{"compound": "β-MoGe2", "space_group": "I4/mmm", "method": "r2SCAN+rVV10", "work of adhesion to the GaN(10−10) surface from r2SCAN with the rVV10 van der Waals correction [J/m^2]": 1.96, "excess energy per unit area of the interface with GaN(10−10) (r²SCAN with rVV10 nonlocal correlation) [J/m^2]": 1.97, "W_ad/W_coh with GaN(10−10) (r²SCAN+rVV10)": 0.53}